Computed values

[LDA+U] PbVAsO6 in P312, neutral V interstitial, 27-atom cell: net spin magnetisation per cell = 5.001 Bohr magnetons, max. atomic spin moment ms = 1.845 Bohr magnetons
[DFT-HSE06] Co₃Ni in I4/mmm, tetragonal: magnetic moment per atom = 1.63 μB/atom
[PBEsol+DMFT] CoAg2Cu3 in P-3m1: largest paramagnetic-state d-shell local moment at long times = 1.219 Bohr magnetons, maximum instantaneous local moment of a d shell = 1.731 Bohr magnetons, QP mass enhancement = 3.269
[DFT-r2SCAN] NiSnSb₂ in P3m1, trigonal: electronic density of states near the Fermi level (within about 0.2 eV) = 0.505 states/eV per atom, mean Fermi speed = 6.101 10⁵ m/s
[DFT-HSE06] Zr₃NbC₂N₂ in R3̄m, rhombohedral (remark: doubtful: it includes the strain energy of another functional's geometry): formation energy per atom = -1.38 eV atom⁻¹
[SCAN+rVV10] CaPdBN in P4/nmm, tetragonal, (100) face, 5.6 Å film (remark: doubtful: it includes the strain energy of another functional's geometry): surface energy σ = 1.59 J m⁻²
[DFT-HSE06] Ta₁₀Ga₆N in P3̄1m, trigonal (remark: doubtful: the average over energy may be far from the value at the Fermi level itself, and can even change the other way): electronic density of states near the Fermi level (within about 0.4 eV) = 0.303 states/eV per atom
[MACE-MPA-0 (machine-learned potential)] Au₂Cu₃ in P4/m, tetragonal, Pt dopant on an Au site, 1 in 12: substitution energy = -0.32 eV